crystal & symmetry & case & theory & remark & energy of formation [eV] \\
\hline
Be₃CdZn₃S₇ & R3m, #160 & Liᵢ (q = 0), vs. pure elements, 42 atoms/cell & BEEF-vdW & doubtful: it includes the strain energy of another functional's geometry & 0.63 \\
MgRh₂Al & P4/mmm, #123 & Mg_Al (q = 0), vs. pure elements, 32 atoms/cell & DFT (PBEsol) & - & 1.63 \\
Hf₂Zr₃Sb₃ & P6₃/mcm, #193 & Vac_Zr (q = 0), vs. pure elements, 32 atoms/cell & SevenNet-l3i5 (machine-learned potential) & - & 1.25 \\
TaW₃S₄Se₄ & Pmm2, #25 & Se_S (q = 0) (next to 1 Ta and 2 W), vs. pure elements, 24 atoms/cell & rev-vdW-DF2 & - & 0.63 \\
Cd₂Zn₄S₃Se₃ & P3m1, #156 & Zn_Se (q = 0) (site 1 of 3), vs. pure elements, 48 atoms/cell & optB88-vdW & doubtful: it includes the strain energy of another functional's geometry & 4.80 \\
ordered Si₀.₅Ge₀.₁₈₇₅Sn₀.₃₁₂₅ & P1, #1 & Vac_Ge (q = 0) (next to 1 Si and 3 Sn), vs. pure elements, 32 atoms/cell & WC & doubtful: it includes the strain energy of another functional's geometry & 1.46 \\
InAl₅As₆ & C2, #5 & Vac_As (q = 0) (next to 4 Al), vs. pure elements, 48 atoms/cell & DFT-LDA & doubtful: it includes the strain energy of another functional's geometry & 4.20 \\
Ga₆PAs₂Sb₃ & P3m1, #156 & Sb_P (q = 0), vs. pure elements, 48 atoms/cell & OFR2 & doubtful: it includes the strain energy of another functional's geometry & 0.28 \\